Calculated properties

With r2SCAN, we obtain for a free-standing (001) slab, 2.95 nm thick, of AsNb (I4_1md) (asymmetric slab of 20 atomic layers, ordered N adlayer (8.3 atoms/nm²) on the Nb-terminated top surface) (remark: not checked against measurements; for the clean film: magnetic here, unlike the bulk, perhaps spuriously) a nitrogen adsorption energy ΔE_ads per adatom (referenced to ½ N2, negative if favorable, without zero-point correction) of -0.65 eV.